Computed values

| compound | space group | case | theory | remark | result |
|---|---|---|---|---|---|
| gas-phase reaction Cu(acac)(CO) → Cu(acac) + CO | - | acac: acetylacetonato | PBE0-D3(BJ) | - | reactant Cu-C distance to the leaving group 1.765 angstrom; total Mayer-Wiberg bond order to the leaving ligand 0.75; relaxed stretching force constant of the bond being broken 277 N/m; Bader charge of the leaving ligand in the reactant -0.10 e; D_e to unrelaxed fragments 185 kJ mol⁻¹ |
| pristine Cu(111) | - | reaction RuO4 → RuO3* + O* at a full inhibitor layer of butanethiol (bound by BuSH → C4H9S* + ½ H2; 6.1 per nm²), surface cell area 1.48 nm², p = 10 Pa | transition-state theory on r²SCAN+rVV10 | not checked against measurements; from a constrained structure, not a true saddle; includes a rearrangement of the surface; the adsorbed precursor is ionized, so this holds only at about one per cell; the inhibitors move aside, over an unknown barrier; the top may be a constrained point on the way into the layer; with estimated vibrations | k_B T² d ln k/dT for the reaction from the adsorbed state at 250 °C 1.15 eV; log10 of the prefactor of the reaction from the adsorbed state in s⁻¹ at 250 °C 12.6; log10 k_fwd (k_fwd in s⁻¹, adsorbed reactant) at 250 °C 1.5 |
| bare (111) surface of cubic bixbyite In2O3 | - | reacted MoO2Cl2 (split into ClMoO2 (on In and O) and Cl (on In)), adsorption density 0.56 nm⁻² | r²SCAN on r²SCAN+rVV10 geometries | other products may be lower | ΔVL on adsorption with respect to the adsorbate-free substrate 0.12 eV |
| In-Ga-Zn oxide (amorphous, 2:1:1 metal atomic ratio) | - | O atom (bonded to 1 In and 2 Ga at 1.85 to 2.16 Å), sample 5, generated by quenching, no defect introduced | HSE06 on r²SCAN geometries | such values missed their lab check; a learned potential made the glass; the sign means little, as η is near 1 | ¹⁷O quadrupole coupling constant (C_Q) 5.41 MHz |
| Ta | Im-3m | off-center C on Ta's site | LAK + defect scattering theory | - | dilute-limit defect resistivity per at.% 10.1 μΩ cm per at.% |
| gas-phase reaction MoH2Cp2 + B(OH)(OSiH3)2 → MoH(OB(OSiH3)2)Cp2 + H2 | - | second reactant: a molecular model of boron's hydroxyl; surface modeled: silica | ωB97X-D3(BJ) | - | R_Mo–H (reacting bond in reactant 1) 1.67 angstrom; Mo–H Mayer bond order in the first reactant (reacting bond) 0.84; Hirshfeld charge of Mo in the first reactant 0.35 e; separation between the H and O atoms of the second reactant's reacting bond 0.96 angstrom; Mayer bond order of the reacting H-O bond in the second reactant 0.91 |
| zinc-blende CdS | F-43m | Fe on Cd's site | HSE06 | this method missed its lab check on levels | zero-phonon line energy E_ZPL for capture of an electron by the defect with charge +1 1.37 eV; Franck–Condon shift for electron capture at charge +1 0.39 eV; mean phonon energy ħω for electron capture at q = +1 32 meV; lower limit on the Huang–Rhys factor for electron capture by a center of charge +1 12.1; classical ΔE_b for nonradiative electron capture at charge +1 0.60 eV; peak emission energy E_em for electron capture at charge +1 (if radiative) 0.97 eV |
| adsorbate-free (111) surface of CoSi2 with Si/Co/Si as its top three atomic layers | - | C atom (in CF; bonded to F, and to 2 Si and 2 Co of the surface) of reacted CF2 (split into CF (on Co and Si) and F (on Si)), adsorption density 0.91 nm⁻² | r²SCAN on r²SCAN+rVV10 geometries | other products may be lower | Bader charge on C in the ground state -0.85 e; C Bader charge (core-hole state, incl. hole charge) -1.03 e; gain in QTAIM electron population of the adsorbate due to the core hole (exaggerates the charge transfer) 0.90 |